Calculated properties

LC-ωPBE-D3(BJ)/SMD//B3LYP-D4 run on Si-Si bond oxidation by peracetic acid in water (Si cluster model SiH(SiH3)2-SiH3), one-step oxidation, [etchant] = 1 M, 3 extra explicit H2O (remark: this method missed its lab check; the change with temperature is unreliable) finished: log₁₀(k_TST/s⁻¹) per bond (80 °C, [etchant] = 1 M) = -7.2
HSE06 on r2SCAN geometries run on amorphous In-Ga oxide (In:Ga = 1:1), In atom (bonded to 6 O at 2.13 to 2.58 Å), defect-free, quenched sample 2 (remark: such values missed their lab check, which had only other elements; a learned potential made the glass) finished: ¹¹⁵In quadrupole coupling C_Q (eQV_zz/h) = -183 MHz
r2SCAN+rVV10 run on H2S adsorbate on bixbyite Y2O3(111) bearing 9.3 F per nm² from fluorination, molecular adsorption, coverage 0.52 nm⁻² (remark: one of several forms of this termination; at best metastable, as a reacted form is lower in r2SCAN+rVV10) finished: Bader net charge on the adsorbed molecule or its fragments = 0.06 e, vacuum level shift upon adsorption = -0.21 eV
ωB97X-D3(BJ) run on gaseous Sn(SH)2⁻, doublet, anion of: bis(sulfanyl)tin finished: distance from central Sn to ligand S = 2.529 angstrom, bond angle ∠(S–Sn–S) = 94 °